Task: estimate the r²SCAN result for hexagonal MnCo(11-20) surface (P-6m2) (7.3-Å-thick slab) (remark: doubtful).
Answer: electronic density of states near the Fermi level (within about 0.2 eV) 1.871 states/eV per atom

Task: estimate the RPBE result for trigonal Hf2CrN3(10-10) surface (P-3m1) (8.2-Å-thick slab).
Answer: electronic density of states near the Fermi level (within about 0.2 eV) 0.354 states/eV per atom, electron spin polarization in an energy window around EF 30.22 % and largest on-site spin moment 2.293 μB

Q: What does GGA-PBEsol give for orthorhombic Ta2NbGe6(001) surface (C222) (6.8-Å-thick slab)?
A: The electronic density of states near the Fermi level (within about 0.2 eV) is 0.951 states/eV per atom.

Task: estimate the GGA-PBEsol result for the (11-20) surface of AuCu3 (R-3m) (6.7 Å film) (remark: doubtful: the k-mesh, or the interpolation on it, may be too coarse).
Answer: electronic density of states near the Fermi level (within about 0.2 eV) 0.291 states/eV per atom

Task: estimate the GGA-PBEsol result for tetragonal Fe5Co4Ni(110) surface (P4/mmm) (5.9-Å-thick slab) (remark: doubtful).
Answer: electronic density of states near the Fermi level (within about 0.2 eV) 0.810 states/eV per atom and electron spin polarization in an energy window around EF -47.87 %

Q: What does optB88-vdW give for orthorhombic RuVO4(100) surface (Cmmm) (13.0-Å-thick slab)?
A: The electronic density of states near the Fermi level (within about 0.2 eV) is 0.547 states/eV per atom.

Q: What does WC give for cubic NbTaMo2(110) surface (Fm-3m) (4.5-Å-thick slab)?
A: The electronic density of states near the Fermi level (within about 0.2 eV) is 1.403 states/eV per atom.

Task: estimate the r²SCAN result for hexagonal Re(0001) surface (P63/mmc) (6.7-Å-thick slab).
Answer: electronic density of states near the Fermi level (within about 0.2 eV) 0.969 states/eV per atom

Task: estimate the r²SCAN result for the (10-10) surface of HfTa2C3 (P-3m1) (5.5 Å film).
Answer: electronic density of states near the Fermi level (within about 0.2 eV) 0.429 states/eV per atom

Q: What does GGA-PBE give for the (010) surface of Ti2SiGe (Cmmm) (8.6 Å film)?
A: The electronic density of states near the Fermi level (within about 0.2 eV) is 0.744 states/eV per atom.

Task: estimate the GGA-PBE result for a (010) surface slab of TaW (~12 Å thick ({110} of the parent cubic lattice), outermost Ta replaced by Nb).
Answer: electronic density of states near the Fermi level (within about 0.2 eV) 0.808 states/eV per atom

Q: What does WC give for the (10-10) surface of NiAs-type SnCu (P63/mmc) (3.5 Å film)?
A: The electronic density of states near the Fermi level (within about 0.2 eV) is 0.476 states/eV per atom.

Task: estimate the LDA result for tetragonal Cu2NI(100) surface (I-4m2) (7.1-Å-thick slab).
Answer: electronic density of states near the Fermi level (within about 0.2 eV) 0.489 states/eV per atom

Task: estimate the r²SCAN result for a nanosheet of monoclinic NbWSe4 (C2/m) (1L).
Answer: electronic density of states near the Fermi level (within about 0.2 eV) 0.529 states/eV per atom

Task: estimate the r²SCAN result for γ-MoC.
Answer: electronic density of states near the Fermi level (within about 0.2 eV) 0.195 states/eV per atom and mean Fermi velocity ⟨vF⟩ 5.884 10⁵ m/s

Q: What does r²SCAN give for tetragonal AgCuAl2(110) surface (P4mm) (6.0-Å-thick slab)?
A: The electronic density of states near the Fermi level (within about 0.2 eV) is 0.347 states/eV per atom.

Q: What does WC give for the (010) surface of TiNbSi2 (Cmmm) (4.5 Å film)?
A: The electronic density of states near the Fermi level (within about 0.2 eV) is 0.636 states/eV per atom.

Task: estimate the r²SCAN result for tetragonal Lu2Pd2In(100) surface (P4/mbm) (11.4-Å-thick slab).
Answer: electronic density of states near the Fermi level (within about 0.2 eV) 0.538 states/eV per atom

Q: What does r²SCAN give for hexagonal Ti4HgPbC2(11-20) surface (P-6m2) (6.3-Å-thick slab)?
A: The electronic density of states near the Fermi level (within about 0.2 eV) is 0.884 states/eV per atom.

Q: What does GGA-PBEsol give for monoclinic Ni2Cu3(001) surface (C2/m) (8.0-Å-thick slab) (remark: doubtful)?
A: The electronic density of states near the Fermi level (within about 0.2 eV) is 1.066 states/eV per atom.

Q: What does GGA-PBEsol give for rhombohedral Au6Cu(11-20) surface (R-3m) (7.3-Å-thick slab) (remark: doubtful)?
A: The electronic density of states near the Fermi level (within about 0.2 eV) is 0.319 states/eV per atom.

Q: What does PBE+D4 give for rock-salt LuSe?
A: The electronic density of states near the Fermi level (within about 0.2 eV) is 0.483 states/eV per atom and the mean Fermi velocity ⟨vF⟩ is 8.490 10⁵ m/s.

Task: estimate the GGA-PBEsol result for a nanosheet of rhombohedral In2Te3 (R-3m) (1L).
Answer: electronic density of states near the Fermi level (within about 0.2 eV) 0.403 states/eV per atom

Q: What does PBE+rVV10L give for RhB (P63/mmc)?
A: The electronic density of states near the Fermi level (within about 0.2 eV) is 0.132 states/eV per atom.

Task: estimate the GGA-PBEsol result for the (111) facet of blue gold (AuIn2) (7.5-Å-thick slab).
Answer: electronic density of states near the Fermi level (within about 0.2 eV) 0.430 states/eV per atom

Q: What does GGA-PBE give for the (110) surface of HfTiN2 (P4/mmm) (4.3 Å film)?
A: The electronic density of states near the Fermi level (within about 0.2 eV) is 0.504 states/eV per atom.

Task: estimate the GGA-PBEsol result for hexagonal TaNbC2(11-20) surface (P-6m2) (4.5-Å-thick slab).
Answer: electronic density of states near the Fermi level (within about 0.2 eV) 0.599 states/eV per atom

Task: estimate the GGA-PBEsol result for orthorhombic Ta3WMo2(010) surface (Amm2) (4.8-Å-thick slab).
Answer: electronic density of states near the Fermi level (within about 0.2 eV) 1.073 states/eV per atom

Q: What does GGA-PBE give for a (111) film of PtIn2 (about 15 Å thick)?
A: The electronic density of states near the Fermi level (within about 0.2 eV) is 0.393 states/eV per atom.

Q: What does GGA-PBEsol give for a (100) surface slab of Cu3Si (approximately 7 Å thick)?
A: The electronic density of states near the Fermi level (within about 0.2 eV) is 0.261 states/eV per atom.

Q: What does r²SCAN give for the (001) surface of Ta2NbC3 (Immm) (14.1 Å film)?
A: The electronic density of states near the Fermi level (within about 0.2 eV) is 0.372 states/eV per atom.

Q: What does LDA give for a (0001) surface slab of RuIr (approximately 9 Å in thickness, {0001}-oriented in the parent hexagonal frame, rhodium in place of the outermost iridium)?
A: The electronic density of states near the Fermi level (within about 0.2 eV) is 1.208 states/eV per atom.